Crystal; Space group; Case; Theory; Remark; Result
KCu2NbSe4; Ama2, orthorhombic; (001) in-plane biaxial strain of -1.6%; DFT (PBE); doubtful; harmonic mean of the directional hole effective masses 1.032 m0
Fe2Co3Ni3; P-4m2, tetragonal; -; LAK; doubtful: it includes the strain energy of another functional's geometry; heat of formation 0.0 eV per atom
Cd2SSe; -; sheet; DFT-LDA; doubtful; ionisation energy 5.0 eV
Ca2OF2; Cmmm, orthorhombic; -; DFT (PBEsol); -; conduction-band effective mass 0.61 m0
Mn2FeCoNi12; Pmmm; -; DFT-LDA; -; net magnetic moment μ 1.1 μ_B/atom
Sr2ZnOsO6; P4/mmm, tetragonal; -; PET-OMat-S (machine-learned potential); without LO-TO splitting; ω_max(Γ) 686 1/cm
PtSe2; -; two-dimensional structure, isotropic in-plane strain of +3%; DFT (r2SCAN); -; EA 4.5 eV
ScPb2TaS6; Fm-3m; -; hybrid DFT (HSE06); -; calculated direct gap E_g,dir 0.805 eV